Simulation summary

[r²SCAN] Sn₂AlNb₅(101) slab (#140), t_film = 11.6 Å: work function = 4.09 eV